Relaxed structures from a DFT study of the Ga vacancy at the threading edge (a-type) dislocation in GaN (P63mc)

They can include metastable forms and reference structures, such as a clean host or a free molecule. Learned potentials proposed many of the starting structures, and made any amorphous part.

The defect in the dipole's cell (Ga339N340, charge -3), relaxed in r2SCAN:
679
Lattice="27.1075 0 -0.0001 1.6682 27.6389 -0.0003 0 0 10.3674" pbc="T T T"
Ga 19.481 0.193 0.004
Ga 22.839 0.23 0.003
Ga 16.12 0.283 0.004
Ga 26.238 0.376 0.003
Ga 12.721 0.482 0.003
Ga 2.538 0.553 0.002
Ga 9.313 0.654 -0.001
Ga 17.84 2.938 0.004
Ga 21.155 2.91 0.004
Ga 24.485 2.973 0.003
Ga 0.749 3.114 0.002
Ga 14.499 3.059 0.002
Ga 4.17 3.3 0
Ga 11.094 3.259 0.001
Ga 7.634 3.447 0.002
Ga 19.529 5.636 0.003
Ga 22.787 5.644 0.003
Ga 16.269 5.706 0
Ga 26.064 5.729 0
Ga 18.024 8.423 0.005
Ga 21.158 8.38 0.005
Ga 24.297 8.428 0.005
Ga 14.931 8.548 0.002
Ga 27.401 8.562 0.003
Ga 3.309 8.776 -0.001
Ga 19.618 11.165 0.006
Ga 22.697 11.164 0.006
Ga 16.57 11.293 0.002
Ga 25.752 11.29 0.004
Ga 21.156 13.901 0.004
Ga 18.122 14.014 0.002
Ga 24.194 14.001 0.004
Ga 19.655 16.674 0.001
Ga 22.659 16.657 0.001
Ga 25.58 17.003 -0.001
Ga 23.862 19.729 0.003
Ga 18.455 19.752 0.006
Ga 26.87 19.94 0.001
Ga 15.441 19.966 -0.001
Ga 21.118 22.324 0.041
Ga 24.717 22.527 0.002
Ga 17.559 22.564 0.003
Ga 19.435 25.132 0.006
Ga 22.845 25.105 0.006
Ga 16.007 25.339 0.001
Ga 26.278 25.278 0.002
Ga 21.166 19.187 0.131
N 3.315 8.795 1.94
N 11.912 8.772 1.94
N 6.132 9.19 1.89
N 9.094 9.168 1.892
N 19.626 11.175 1.946
N 22.693 11.174 1.946
N 16.586 11.306 1.944
N 25.738 11.304 1.945
N 1.623 11.534 1.941
N 13.598 11.523 1.939
N 4.556 11.823 1.922
N 10.666 11.808 1.92
N 7.616 11.933 1.915
N 21.158 13.918 1.934
N 18.144 14.032 1.936
N 24.177 14.019 1.937
N 15.177 14.286 1.937
N 27.147 14.28 1.941
N 3.017 14.522 1.932
N 12.204 14.51 1.928
N 6.067 14.647 1.925
N 9.157 14.648 1.918
N 19.675 16.714 1.921
N 22.645 16.694 1.919
N 16.754 17.04 1.938
N 25.566 17.019 1.939
N 1.453 17.244 1.938
N 13.763 17.254 1.925
N 4.509 17.383 1.923
N 7.607 17.421 1.915
N 10.713 17.378 1.916
N 21.17 19.476 1.924
N 18.425 19.779 1.936
N 23.898 19.754 1.932
N 15.434 19.978 1.94
N 26.886 19.95 1.94
N 2.87 20.089 1.94
N 12.347 20.11 1.923
N 6.017 20.168 1.923
N 4.318 22.837 1.945
N 14.199 22.752 1.95
N 7.603 22.905 1.936
N 10.902 22.878 1.938
N 19.484 0.175 1.971
N 22.834 0.208 1.97
N 16.13 0.262 1.971
N 26.228 0.348 1.967
N 2.528 0.524 1.967
N 12.732 0.456 1.97
N 9.319 0.645 1.972
N 5.939 0.671 1.971
N 17.843 2.921 1.968
N 21.154 2.893 1.967
N 14.505 3.037 1.969
N 24.481 2.952 1.967
N 0.745 3.087 1.967
N 11.1 3.233 1.973
N 4.165 3.272 1.971
N 7.635 3.444 1.985
N 19.529 5.628 1.963
N 22.786 5.635 1.963
N 16.268 5.699 1.964
N 26.065 5.719 1.964
N 12.966 5.846 1.968
N 2.283 5.876 1.966
N 5.699 6.147 1.976
N 9.562 6.115 1.978
N 18.026 8.428 1.954
N 21.158 8.383 1.955
N 24.296 8.432 1.954
N 14.931 8.56 1.95
N 27.401 8.573 1.951
N 21.138 22.317 2.001
N 17.573 22.543 1.968
N 24.717 22.504 1.966
N 28.109 22.7 1.955
N 19.446 25.114 1.977
N 22.844 25.088 1.977
N 16.024 25.319 1.967
N 26.271 25.251 1.966
N 2.564 25.43 1.96
N 12.639 25.519 1.963
N 5.93 25.573 1.961
N 9.282 25.599 1.952
N 9.192 20.18 2.066
Ga 10.706 19.246 2.524
Ga 7.653 19.286 2.523
Ga 9.241 21.959 2.529
Ga 19.491 2.021 2.597
Ga 16.149 2.106 2.597
Ga 22.828 2.051 2.596
Ga 26.198 2.18 2.597
Ga 12.762 2.293 2.599
Ga 2.494 2.354 2.599
Ga 5.927 2.519 2.601
Ga 9.336 2.494 2.601
Ga 21.158 4.733 2.597
Ga 17.879 4.762 2.597
Ga 24.446 4.789 2.597
Ga 0.661 4.918 2.596
Ga 14.579 4.875 2.596
Ga 4.057 5.106 2.599
Ga 11.204 5.071 2.6
Ga 7.647 5.304 2.639
Ga 16.429 7.538 2.599
Ga 19.576 7.467 2.599
Ga 22.742 7.473 2.599
Ga 25.899 7.555 2.599
Ga 1.901 7.698 2.597
Ga 13.33 7.676 2.597
Ga 4.911 7.909 2.595
Ga 10.318 7.886 2.597
Ga 21.158 10.217 2.599
Ga 18.065 10.265 2.598
Ga 24.254 10.268 2.599
Ga 15.017 10.407 2.594
Ga 27.311 10.415 2.596
Ga 3.198 10.639 2.589
Ga 12.027 10.624 2.587
Ga 6.114 10.987 2.586
Ga 9.113 10.972 2.585
Ga 19.618 13.001 2.595
Ga 22.694 12.997 2.596
Ga 16.582 13.146 2.591
Ga 25.739 13.139 2.594
Ga 1.613 13.385 2.588
Ga 13.607 13.381 2.584
Ga 4.584 13.646 2.586
Ga 10.641 13.64 2.579
Ga 7.617 13.749 2.579
Ga 21.153 15.724 2.589
Ga 24.195 15.839 2.589
Ga 18.119 15.857 2.588
Ga 15.172 16.144 2.581
Ga 27.144 16.129 2.589
Ga 3.036 16.361 2.582
Ga 12.183 16.364 2.567
Ga 6.087 16.49 2.566
Ga 9.15 16.497 2.558
Ga 19.709 18.525 2.574
Ga 22.611 18.499 2.572
Ga 16.845 18.889 2.591
Ga 25.466 18.864 2.591
Ga 1.38 19.082 2.588
Ga 13.821 19.099 2.57
Ga 4.492 19.22 2.567
Ga 19.205 21.497 2.581
Ga 23.064 21.461 2.577
Ga 26.496 21.75 2.579
Ga 15.79 21.781 2.578
Ga 2.718 21.909 2.578
Ga 12.484 21.924 2.56
Ga 6.003 21.985 2.559
Ga 21.137 24.181 2.591
Ga 24.604 24.331 2.589
Ga 17.674 24.373 2.589
Ga 28.025 24.521 2.587
Ga 14.269 24.573 2.585
Ga 4.293 24.657 2.584
Ga 7.619 24.711 2.573
Ga 10.93 24.685 2.574
Ga 22.831 26.945 2.594
Ga 19.457 26.971 2.594
Ga 26.234 27.084 2.594
Ga 16.053 27.155 2.594
Ga 2.536 27.255 2.593
Ga 12.653 27.347 2.595
Ga 5.932 27.398 2.594
Ga 9.291 27.426 2.589
Ga 7.607 8.459 2.723
N 16.439 7.532 4.544
N 19.579 7.467 4.547
N 22.74 7.475 4.546
N 25.889 7.553 4.543
N 1.879 7.687 4.537
N 13.35 7.661 4.537
N 4.873 7.882 4.525
N 10.352 7.857 4.527
N 7.604 8.154 4.514
N 18.063 10.25 4.539
N 21.158 10.207 4.541
N 24.258 10.255 4.54
N 15.014 10.381 4.536
N 27.315 10.394 4.537
N 3.202 10.615 4.53
N 12.02 10.595 4.529
N 6.126 10.936 4.504
N 9.097 10.917 4.505
N 19.614 12.981 4.532
N 22.7 12.98 4.533
N 16.572 13.116 4.53
N 25.751 13.114 4.532
N 13.599 13.346 4.528
N 1.622 13.356 4.531
N 4.592 13.611 4.519
N 10.628 13.599 4.514
N 7.612 13.713 4.509
N 21.154 15.697 4.518
N 18.107 15.823 4.52
N 24.211 15.809 4.521
N 15.177 16.109 4.527
N 27.145 16.102 4.532
N 3.031 16.333 4.525
N 12.193 16.322 4.511
N 6.071 16.455 4.508
N 9.146 16.454 4.498
N 22.638 18.443 4.485
N 19.681 18.465 4.487
N 25.452 18.84 4.531
N 16.866 18.863 4.532
N 1.363 19.065 4.535
N 13.854 19.074 4.52
N 4.463 19.205 4.518
N 7.59 19.243 4.515
N 10.771 19.197 4.516
N 2.697 21.924 4.542
N 12.517 21.946 4.524
N 5.978 22.012 4.52
N 9.246 22.048 4.531
N 4.282 24.695 4.548
N 10.938 24.736 4.539
N 7.614 24.763 4.537
N 19.492 2.045 4.561
N 16.151 2.134 4.561
N 22.828 2.078 4.56
N 26.196 2.216 4.558
N 12.763 2.329 4.564
N 2.492 2.394 4.562
N 9.334 2.53 4.572
N 5.927 2.555 4.571
N 21.159 4.749 4.555
N 17.884 4.777 4.556
N 24.442 4.808 4.555
N 0.652 4.942 4.555
N 14.587 4.894 4.557
N 4.048 5.135 4.563
N 11.21 5.097 4.565
N 7.64 5.32 4.598
N 19.221 21.519 4.569
N 23.068 21.487 4.564
N 15.818 21.792 4.551
N 26.48 21.762 4.552
N 21.138 24.195 4.574
N 17.681 24.407 4.561
N 24.601 24.368 4.559
N 14.28 24.61 4.552
N 28.017 24.557 4.552
N 19.459 26.997 4.565
N 22.831 26.971 4.565
N 26.232 27.122 4.559
N 16.055 27.193 4.561
N 2.533 27.297 4.557
N 5.931 27.442 4.559
N 12.653 27.389 4.561
N 9.29 27.472 4.557
Ga 9.195 20.175 5.115
Ga 19.481 0.192 5.188
Ga 22.84 0.229 5.187
Ga 16.118 0.282 5.188
Ga 26.239 0.375 5.187
Ga 2.542 0.547 5.186
Ga 12.716 0.476 5.187
Ga 5.944 0.682 5.185
Ga 9.312 0.656 5.186
Ga 17.84 2.937 5.187
Ga 21.155 2.909 5.187
Ga 24.486 2.972 5.186
Ga 0.751 3.112 5.186
Ga 14.497 3.057 5.186
Ga 4.171 3.301 5.185
Ga 11.093 3.26 5.186
Ga 7.634 3.448 5.187
Ga 19.529 5.636 5.187
Ga 22.787 5.644 5.186
Ga 16.268 5.706 5.184
Ga 26.065 5.729 5.183
Ga 2.282 5.887 5.177
Ga 12.967 5.856 5.178
Ga 9.556 6.142 5.175
Ga 5.707 6.178 5.173
Ga 18.024 8.422 5.188
Ga 21.158 8.38 5.189
Ga 24.297 8.427 5.189
Ga 14.93 8.55 5.186
Ga 27.401 8.562 5.187
Ga 3.31 8.778 5.183
Ga 11.918 8.756 5.182
Ga 6.164 9.14 5.161
Ga 9.06 9.117 5.162
Ga 19.618 11.165 5.189
Ga 22.697 11.163 5.19
Ga 16.57 11.293 5.186
Ga 25.752 11.29 5.188
Ga 1.639 11.519 5.181
Ga 13.582 11.511 5.179
Ga 4.583 11.806 5.175
Ga 10.643 11.794 5.172
Ga 7.618 11.923 5.17
Ga 21.156 13.901 5.188
Ga 18.122 14.013 5.186
Ga 24.194 14.001 5.188
Ga 15.15 14.272 5.178
Ga 27.17 14.263 5.182
Ga 3.045 14.511 5.178
Ga 12.177 14.51 5.172
Ga 6.083 14.655 5.171
Ga 9.149 14.657 5.166
Ga 19.654 16.673 5.185
Ga 22.659 16.657 5.185
Ga 16.731 17.021 5.181
Ga 25.581 17.003 5.183
Ga 1.473 17.23 5.182
Ga 13.735 17.244 5.176
Ga 4.533 17.382 5.174
Ga 7.617 17.436 5.159
Ga 10.698 17.389 5.16
Ga 23.863 19.728 5.187
Ga 18.448 19.751 5.19
Ga 26.876 19.94 5.185
Ga 15.429 19.961 5.183
Ga 2.885 20.084 5.178
Ga 12.329 20.098 5.166
Ga 6.042 20.164 5.163
Ga 21.119 22.324 5.225
Ga 24.719 22.526 5.186
Ga 17.557 22.562 5.188
Ga 28.119 22.716 5.179
Ga 4.342 22.842 5.173
Ga 14.177 22.757 5.175
Ga 7.624 22.899 5.166
Ga 10.885 22.871 5.167
Ga 19.433 25.13 5.19
Ga 22.845 25.105 5.19
Ga 16.004 25.338 5.186
Ga 26.28 25.277 5.186
Ga 2.581 25.45 5.183
Ga 12.616 25.523 5.182
Ga 5.953 25.578 5.181
Ga 9.281 25.601 5.18
Ga 21.163 19.187 5.314
N 19.529 5.628 7.147
N 22.786 5.635 7.147
N 16.268 5.699 7.148
N 26.065 5.719 7.147
N 18.026 8.428 7.137
N 21.158 8.383 7.138
N 24.296 8.432 7.138
N 14.931 8.561 7.134
N 27.401 8.573 7.134
N 3.315 8.795 7.123
N 11.913 8.772 7.124
N 6.131 9.191 7.074
N 9.094 9.169 7.076
N 19.626 11.175 7.129
N 22.693 11.174 7.13
N 16.586 11.307 7.128
N 25.738 11.304 7.129
N 1.623 11.535 7.125
N 13.598 11.525 7.122
N 4.557 11.825 7.105
N 10.667 11.809 7.103
N 7.615 11.934 7.098
N 21.158 13.918 7.118
N 18.143 14.033 7.12
N 24.177 14.02 7.121
N 15.176 14.288 7.121
N 27.148 14.281 7.125
N 3.018 14.524 7.116
N 12.203 14.518 7.109
N 9.157 14.646 7.101
N 6.068 14.655 7.106
N 19.674 16.714 7.105
N 22.645 16.695 7.103
N 16.751 17.039 7.122
N 25.568 17.019 7.123
N 1.456 17.244 7.122
N 13.756 17.258 7.117
N 4.517 17.386 7.114
N 7.617 17.418 7.084
N 10.703 17.374 7.084
N 21.168 19.475 7.107
N 18.421 19.778 7.119
N 23.898 19.754 7.116
N 26.889 19.95 7.123
N 15.424 19.976 7.121
N 2.878 20.087 7.12
N 12.342 20.118 7.095
N 6.02 20.177 7.093
N 9.192 20.178 7.068
N 24.718 22.504 7.15
N 28.109 22.699 7.138
N 4.316 22.838 7.128
N 14.202 22.752 7.134
N 7.592 22.897 7.105
N 10.914 22.87 7.106
N 26.271 25.25 7.15
N 2.564 25.43 7.143
N 12.634 25.513 7.144
N 5.936 25.567 7.141
N 9.281 25.592 7.143
N 19.484 0.175 7.155
N 22.834 0.208 7.153
N 16.13 0.262 7.155
N 26.228 0.348 7.15
N 2.53 0.522 7.15
N 12.731 0.454 7.153
N 9.318 0.644 7.156
N 5.94 0.67 7.155
N 17.843 2.921 7.151
N 21.154 2.893 7.15
N 14.504 3.036 7.152
N 24.481 2.952 7.15
N 0.745 3.087 7.15
N 11.1 3.233 7.157
N 4.166 3.271 7.155
N 7.635 3.443 7.169
N 12.966 5.846 7.151
N 2.283 5.876 7.15
N 5.699 6.147 7.16
N 9.562 6.115 7.162
N 21.138 22.317 7.184
N 17.573 22.542 7.151
N 19.446 25.114 7.161
N 22.844 25.088 7.16
N 16.024 25.319 7.15
Ga 19.491 2.021 7.78
Ga 16.149 2.106 7.78
Ga 22.828 2.051 7.78
Ga 26.198 2.18 7.781
Ga 12.762 2.291 7.783
Ga 2.495 2.353 7.783
Ga 5.927 2.518 7.786
Ga 9.335 2.493 7.786
Ga 21.158 4.733 7.781
Ga 17.879 4.762 7.781
Ga 24.446 4.789 7.78
Ga 0.662 4.918 7.78
Ga 14.579 4.875 7.78
Ga 4.057 5.105 7.783
Ga 11.204 5.07 7.784
Ga 7.647 5.303 7.824
Ga 16.429 7.538 7.782
Ga 19.576 7.468 7.783
Ga 22.742 7.473 7.783
Ga 25.899 7.555 7.782
Ga 1.901 7.698 7.781
Ga 13.33 7.676 7.781
Ga 4.911 7.909 7.779
Ga 10.318 7.886 7.78
Ga 21.158 10.217 7.783
Ga 18.064 10.266 7.782
Ga 24.255 10.268 7.783
Ga 15.017 10.407 7.778
Ga 27.312 10.415 7.78
Ga 3.198 10.64 7.773
Ga 12.027 10.625 7.771
Ga 6.114 10.987 7.77
Ga 9.113 10.973 7.769
Ga 19.618 13.001 7.779
Ga 22.694 12.998 7.78
Ga 16.581 13.147 7.776
Ga 25.739 13.139 7.778
Ga 1.614 13.386 7.773
Ga 13.605 13.384 7.768
Ga 4.587 13.649 7.769
Ga 10.642 13.64 7.765
Ga 7.615 13.75 7.764
Ga 21.153 15.725 7.773
Ga 24.195 15.839 7.773
Ga 18.117 15.857 7.772
Ga 15.168 16.145 7.771
Ga 27.145 16.129 7.774
Ga 3.039 16.363 7.771
Ga 12.174 16.372 7.776
Ga 6.097 16.498 7.775
Ga 9.15 16.493 7.757
Ga 19.707 18.525 7.758
Ga 22.61 18.5 7.755
Ga 16.839 18.89 7.776
Ga 25.467 18.864 7.774
Ga 1.384 19.083 7.772
Ga 13.808 19.105 7.783
Ga 4.504 19.225 7.778
Ga 10.72 19.233 7.793
Ga 7.636 19.274 7.792
Ga 19.205 21.497 7.764
Ga 23.065 21.461 7.761
Ga 26.496 21.749 7.763
Ga 15.791 21.779 7.762
Ga 2.718 21.907 7.763
Ga 12.488 21.926 7.759
Ga 5.999 21.986 7.758
Ga 9.242 21.979 7.795
Ga 21.138 24.181 7.775
Ga 24.604 24.331 7.772
Ga 17.674 24.373 7.773
Ga 28.026 24.521 7.771
Ga 14.268 24.574 7.77
Ga 4.293 24.658 7.769
Ga 7.621 24.696 7.786
Ga 10.928 24.67 7.785
Ga 22.831 26.945 7.778
Ga 19.457 26.971 7.778
Ga 26.234 27.084 7.777
Ga 16.053 27.155 7.778
Ga 2.536 27.255 7.777
Ga 12.652 27.342 7.779
Ga 5.934 27.394 7.778
Ga 9.291 27.422 7.779
Ga 7.607 8.46 7.906
N 10.887 19.116 9.63
N 7.468 19.167 9.629
N 9.255 22.257 9.628
N 19.493 2.046 9.745
N 16.152 2.135 9.745
N 22.828 2.079 9.743
N 26.194 2.217 9.742
N 12.767 2.334 9.747
N 2.488 2.399 9.745
N 21.159 4.749 9.739
N 17.885 4.777 9.739
N 24.442 4.809 9.738
N 0.651 4.944 9.739
N 14.588 4.895 9.74
N 4.048 5.134 9.747
N 11.21 5.097 9.749
N 16.44 7.531 9.727
N 19.58 7.467 9.73
N 22.74 7.475 9.73
N 25.889 7.553 9.727
N 1.878 7.686 9.72
N 13.351 7.66 9.721
N 4.872 7.88 9.708
N 10.352 7.855 9.71
N 7.604 8.15 9.697
N 18.063 10.25 9.723
N 21.158 10.207 9.725
N 24.257 10.255 9.724
N 15.015 10.378 9.719
N 27.315 10.393 9.721
N 3.2 10.611 9.713
N 12.021 10.591 9.712
N 6.126 10.931 9.688
N 9.097 10.911 9.688
N 19.614 12.981 9.716
N 22.7 12.979 9.716
N 16.572 13.116 9.714
N 25.751 13.114 9.716
N 13.603 13.335 9.71
N 1.621 13.356 9.715
N 4.587 13.6 9.701
N 10.628 13.59 9.698
N 7.613 13.703 9.693
N 21.155 15.697 9.701
N 18.107 15.824 9.704
N 24.211 15.808 9.704
N 15.177 16.111 9.713
N 27.145 16.102 9.716
N 3.03 16.333 9.71
N 12.193 16.293 9.707
N 6.068 16.425 9.705
N 9.145 16.443 9.691
N 22.639 18.442 9.668
N 19.686 18.465 9.671
N 25.448 18.84 9.714
N 16.879 18.865 9.715
N 1.35 19.066 9.718
N 13.883 19.088 9.719
N 4.433 19.217 9.715
N 23.067 21.487 9.748
N 15.826 21.797 9.734
N 26.477 21.764 9.736
N 2.69 21.929 9.726
N 5.973 22.016 9.713
N 12.522 21.951 9.717
N 17.684 24.41 9.744
N 24.6 24.368 9.743
N 14.288 24.614 9.736
N 28.013 24.559 9.736
N 4.275 24.699 9.732
N 7.585 24.788 9.736
N 10.97 24.766 9.736
N 19.46 26.999 9.749
N 22.831 26.971 9.748
N 26.231 27.123 9.742
N 16.058 27.196 9.745
N 2.53 27.3 9.741
N 12.664 27.403 9.744
N 5.921 27.454 9.742
N 9.29 27.473 9.743
N 9.334 2.53 9.756
N 5.926 2.556 9.755
N 7.64 5.319 9.782
N 19.225 21.521 9.752
N 21.139 24.196 9.758
Ga 6.164 9.137 10.345
Ga 9.06 9.113 10.346
Ga 9.149 14.656 10.347
Ga 13.721 17.255 10.345
Ga 4.546 17.391 10.343
Ga 10.684 17.429 10.332
Ga 7.631 17.477 10.33
Ga 12.276 20.091 10.336
Ga 6.09 20.154 10.334
Ga 7.658 22.866 10.338
Ga 10.856 22.851 10.339
Ga 9.281 25.584 10.348
Ga 5.943 0.68 10.366
Ga 2.281 5.887 10.361
Ga 12.968 5.856 10.362
Ga 9.556 6.141 10.358
Ga 5.708 6.177 10.357
Ga 11.918 8.754 10.366
Ga 1.639 11.519 10.364
Ga 13.583 11.507 10.362
Ga 4.581 11.8 10.358
Ga 10.642 11.789 10.355
Ga 7.618 11.918 10.353
Ga 15.148 14.274 10.359
Ga 27.17 14.264 10.365
Ga 3.047 14.512 10.359
Ga 12.179 14.499 10.355
Ga 6.08 14.642 10.354
Ga 16.729 17.025 10.363
Ga 1.474 17.233 10.364
Ga 2.872 20.087 10.361
Ga 28.117 22.719 10.362
Ga 4.345 22.841 10.353
Ga 14.175 22.756 10.356
Ga 2.578 25.451 10.366
Ga 12.627 25.535 10.365
Ga 5.943 25.587 10.363
